LaCo2Ge2 [I4/mmm]
functional: DFT-PBEsol
near-Fermi-level density of states (DOS, window half-width ≈ 0.2 eV): 0.887 states/eV per atom

AgLuOsY [F-43m]
functional: PET-MAD-S 1.6 (machine-learned potential)
volume: 20.7 Å³ per atom

ferroelectric LiNbO3(11-20) surface [R3c], 10.1 Å film
functional: HSE06@PBE
EA: 3.06 eV
experiment: LiNbO3 (R3c): electron affinity 1.5 eV

HfTiO4 [I41/a]
functional: r2SCAN0
remark: doubtful: it includes the strain energy of another functional's geometry
ΔH_mix relative to HfO2 (P42/nmc) and TiO2 (P42/nmc): -71.02 meV atom⁻¹